hexagonal lanthanum oxide, V$_{\mathrm{O}}$-Si$_{\mathrm{La}}$ associate, charge +1, at a 4-fold site of O, C1 but nearly Cs symmetry, atom: the defect's Si, with 3 O as neighbours
functional: r2SCAN
single-atom (Einstein) wavenumber (stiffest axis, with all other atoms held): 494 cm-1
single-atom (Einstein) wavenumber (middle axis, with all other atoms held): 451 cm-1
single-atom (Einstein) wavenumber (softest axis, with all other atoms held): 434 cm-1

aluminum nitride, Al$_{\mathrm{i}}$ center, charge 0, Cs symmetry, atom: the defect's Al, with 3 N and 6 Al as neighbours
functional: RPBE at r2SCAN's lattice
single-atom (Einstein) wavenumber (stiffest axis, with all other atoms held, 72-site cell, one k-point): 551 cm-1